DFT results

A S dopant on a C site (S_C) in boron carbide (space group Cm, monoclinic) (on the 2a site with 6 B neighbours at a mean 1.74 Å, in the growth that favours it most, with chemical potentials relative to the elements of -1.24 eV for S and 0 eV for C) was studied in r²SCAN with HSE06 band edges (remark: not checked against measurements), where its defect formation energy of the +2 charge state for E_F at the valence band edge equals 1.56 eV, its defect formation energy of the +1 charge state for E_F at the valence band edge equals 3.72 eV, its defect formation energy of the 0 charge state for E_F at the valence band edge equals 5.31 eV, its defect formation energy of the -1 charge state for E_F at the valence band edge equals 8.36 eV, its defect formation energy of the -2 charge state for E_F at the valence band edge equals 11.69 eV and its E_form (E_F at midgap) equals 5.31 eV. A Cu dopant on a Ge site (Cu_Ge) in zinc-blende Ge0.5Si0.5 (ordered model, charge -1) was studied in hybrid DFT (HSE06) (remark: rough, as its electronic state depends on the k-points; the force constants are rough), where its Cu–Si stretching force constant for the 4 nearest Si neighbors equals 5.3 eV/Å². A Cu dopant on a Si site (Cu_Si) in α-quartz silica (charge 0, spin 3/2, about C2 symmetry, nucleus: O with 1 Si at 1.63 Å and 1 Cu at 1.79 Å, 1.79 Å from the atom with the most spin, mean of 2 alike) was studied in r²SCAN on HSE06 geometries, where its ¹⁷O quadrupolar coupling constant C_Q equals -5.95 MHz and its net spin within the atom's Voronoi cell equals 0.409 electrons. Cu2P7 (space group C2/m, monoclinic) was studied in RPBE//rev-vdW-DF2 (remark: not checked against measurements), where its ΔH_f (from solid Cu and black phosphorus) equals -0.14 eV/atom. Within PBEsol ΔSCF on r²SCAN+rVV10 geometries, an I atom (bonded to Hf, and to Hf of the surface; one of 3 alike) of intact adsorbed HfI4 on hydroxylated m-HfO2(-111) with terminal and bridging OH coverages of 2.3 and 2.3 nm⁻² (coverage 0.76 per nm²) (remark: not checked against measurements; at best metastable, as a reacted form is lower; a bond of the surface opens) is found to have an I 3d5/2 core-electron binding energy shift (ΔCEBE) relative to I bound to Hf in an isolated HfI4 molecule of -1.57 eV. Within HISS, a peroxide defect formed by hole self-trapping (charge state +2) in a-InGaZnO4 (cooling rate 3 K/ps) (on atoms within a few Å of an O site at the top of the valence band, originally bonded to Ga at 1.86 Å, Zn at 1.88 Å, In at 2.10 Å, Zn at 2.15 Å) (remark: a learned potential made the glass; not checked against measurements, and a related check on crystals missed; one site in one model) is found to have a charge-state transition level (0/2+) under the CBM of 2.10 eV and a charge-state transition level (0/2+) referenced to the VBM of 1.40 eV. Within r²SCAN+rVV10, a surface Si atom (bonded to H, 3 Co and 3 Si; 0.1 Å below the adsorbate-free surface's top heavy atom) beside reacted SiH3(NiPr2) (split into C6H16NSi (on Co and Si) and H (on Co and Si)) on clean Si-Co-Si trilayer-terminated CoSi2(111) (coverage 0.91 per nm²) (remark: other products may be lower) is found to have a bonded Si–H distance of 1.71 Å, a shortest Si-Co bond distance of 2.20 Å, a max. Si-Co bond distance of 2.24 Å, a smallest bond length d(Si–Si) of 2.55 Å and a longest Si-Si bond distance of 2.59 Å. O-substituted wurtzite AlN (anion-site fraction 6.25%) with compensating cation vacancies (cation-site fraction 2.08%) (stress-free, Al47N45O3 cell, single domain) was studied in hybrid DFT (HSE06) (remark: the same calculation in r2SCAN+rVV10 missed its lab check), where its piezoelectric tensor component d33 equals 5.5 pm/V, its piezoelectric tensor component d31 equals -2.4 pm/V, its piezoelectric tensor component d15 equals -2.8 pm/V and its effective d33,f of a film clamped by its substrate, along c equals 4.13 pm/V. An In atom (bonded to 6 O; 3.95 Å from the defect) at interstitial H (charge +1; as a hydroxyl; nearest metals Zn at 2.5 Å, In at 2.6 Å, In at 2.7 Å, In at 2.9 Å and In at 3.2 Å) in a-InGaZnO (In:Ga:Zn = 2:1:1) was studied in LAK on r²SCAN geometries (remark: such values missed their lab check, which had only other elements; a learned potential made the glass; the sign means little, as η is near 1), where its ¹¹⁵In NQCC (C_Q) equals -215 MHz. the surface reaction CH3C(C)C(CH2)CH2_ads → CH3C(C)C(CH)CH2_ads + H_ads on single-crystal Ru(10-15) was studied in rev-vdW-DF2 (remark: this method missed its lab check), where its forward activation barrier from the adsorbed reactant equals 1.02 eV. the reaction Ni(iPr-dad)2* → Ni(iPr-dad)* + iPr-dad* on Ni/Si-terminated NiSi(111) (iPr-dad: 1,4-diisopropyl-1,4-diazabutadiene) was studied in r²SCAN+rVV10//rev-vdW-DF2 (remark: the same calculation in rev-vdW-DF2 missed its lab check; the path may rise further; only an estimate, as no saddle converged), where its forward activation barrier from the adsorbed reactant equals 0.29 eV and its energy of the activated complex relative to the reactant in the gas phase equals -1.81 eV. Within harmonic transition-state theory on rev-vdW-DF2, the reaction Ru(chd)(CO)3* → Ru(chd)(CO)2* + CO* on Ru/Si-terminated CsCl-type RuSi(110) precovered with 12.9 Si per nm² (1.7 nm² cell, chd: 1,3-cyclohexadiene) (remark: this method missed its lab check on clean surfaces' barriers; may be too fast, as any rise to the separated fragments isn't counted) is found to have a log10 of the forward rate coefficient in s⁻¹ at 200 °C of 1.8, a log10 of the forward rate coefficient in s⁻¹ at 300 °C of 3.4, a log10 of the forward rate coefficient in s⁻¹ at 400 °C of 4.6 and a log10 of the probability of reaction per surface impingement from the gas at 300 °C of -8.2. gaseous Ru(allyl)(cod) (name: (allyl)(1,5-cyclooctadiene)ruthenium) was studied in ωB97M-V without VV10//ωB97X-D3(BJ), where its net dipole moment equals 0.88 D. splitting of chemisorbed AlH3Cl into adsorbed AlH3 and a chlorine adatom on Al-terminated θ-CuAl2(001) was studied in harmonic transition-state theory on r²SCAN+rVV10//rev-vdW-DF2 (remark: the same calculation in rev-vdW-DF2 missed its lab check on barriers), where its log10 of the forward rate coefficient in s⁻¹ at 200 °C equals 8.8, its log10 of the forward rate coefficient in s⁻¹ at 300 °C equals 9.6, its log10 of the forward rate coefficient in s⁻¹ at 400 °C equals 10.2 and its base-10 logarithm of the per-site reverse rate constant in s⁻¹ at 300 °C and unit coverages equals 11.3. Within rev-vdW-DF2, an ordered monolayer of the thiol C12H26S (R-SH → RS* + ½ H2, R = dodecyl) on bare Ir(111) (3.93 molecules per nm², 1 per cell) is found to have a tail gauche bond count of 0 per cell, an average number of bonds formed with the substrate of 3 per molecule and a bond length ⟨r(S_mol–Ir_surf)⟩ of 2.56 Å. Within rev-vdW-DF2//r²SCAN+rVV10, the reaction O-H* + Hf(MeCp)2Me2 → O-Hf(MeCp)Me2* + MeCpH (Hf(MeCp)2Me2 = dimethylbis(methylcyclopentadienyl)hafnium) on β-Si3N4(0001) with 6.0 OH/nm² and 6.0 NH/nm² (1.50 nm² cell) (remark: not checked against measurements; the slab has a lower form) is found to have a reaction energy from the separated reactants to the adsorbed products of -0.81 eV, a reaction energy from the separated reactants to the separated products of -0.36 eV and an energy cost of desorbing the volatile by-product of 0.45 eV. O_N in the TiN(111)/m-HfO2(001)/TiN(111) stack (0.8 Å from the electrode's outer plane at interface 1, at a site bonded to 6 Ti, 6.3×10¹³ per cm²) was studied in hybrid DFT (HSE06) (remark: one site in one model; the defect moves or rebonds away from this site; only its sign was checked against measurements), where its change in electron barrier height, ΔΦ_B,n (positive = higher EWF) equals 0.09 eV. Within PBE0-D3(BJ)//ωB97X-D3(BJ), the reaction TiH2F2(g) → TiH2F(g) + F(g) (remark: not checked against measurements) is found to have a BDE(0 K) of 5.97 eV. A Li dopant on a B site (Li_B) in h-boron nitride was studied in DD-RSH-CAM, where its highest thermodynamically stable charge state equals 0.00 e and its lowest thermodynamically stable charge state equals -2 e. In-doped stepped Rh(211) (one dopant atom on the Rh site 2.2 Å below the surface) was studied in BEEF-vdW on rescaled rev-vdW-DF2 geometries (remark: the same calculation in rev-vdW-DF2 missed its lab check on pure metals), where its E_subst for In replacing Rh, with μ(In) = E(InH3, gas) − (3/2)E(H2, gas) and μ(Rh) = E(solid Rh) per atom equals -2.54 eV and its energy of segregation from the corresponding site 4.5 Å deep to this site (negative if favorable) equals -0.36 eV. An O atom (bonded to C, and to Al of the surface; accepting an H bond from O) of intact adsorbed acetylacetone (enol) on bare α-Al2O3(0001) (coverage 0.73 per nm²) was studied in r²SCAN ΔSCF on r²SCAN+rVV10 geometries (remark: at best metastable, as a reacted form is lower; less sure, as electrons probably drifted into a level that the hole pulls down), where its O 1s BE (vs. E_vac of the adsorbate-free surface, one-point calibration to experiment) equals 538.01 eV, its ΔE_B(O 1s) relative to the substrate line equals 2.67 eV and its screening component of the substrate-referenced oxygen 1s binding-energy shift equals 0.04 eV. A substitutional Sn dopant complexed with interstitial N (Sn_Si–N_i) in diamond cubic silicon (space group Fd-3m, cubic) (charge +1, Cs symmetry, local vibrational mode: the 3rd highest of 3, mostly of atoms other than the defect's N) was studied in DFT (r2SCAN) (remark: the structure may be metastable in r2SCAN), where its harmonic wavenumber equals 539 cm⁻¹, its harmonic wavenumber for a supercell of 64 lattice sites with single-k-point sampling equals 546 cm⁻¹ and its harmonic LVM frequency (defect nitrogen as ¹⁵N instead of ¹⁴N) equals 539 cm⁻¹. the gas-phase ion-pair formation e⁻ + IrCp(CO)(NMe3) → IrCp(CO)⁻ + NMe3⁺ + e⁻ was studied in r²SCAN-D4//ωB97X-D3(BJ) (remark: not checked against measurements), where its thermochemical reaction threshold ΔE(0 K) equals 7.47 eV. Interstitial P in zinc-blende GaAs (space group F-43m) (charge +1, no free-carrier scattering, 1e20 defects/cm³) was studied in PBEsol (partly with r²SCAN force constants) + T-matrix and Boltzmann transport (remark: the same calculation in r2SCAN missed its lab check on dopants that give free carriers; the defect's scattering is probably a little low; from a small supercell, whose images affect the defect strongly), where its κ_lat at room temperature with defect-induced IFC changes alone (defect mass set to zero) equals 14.0 W/(m K).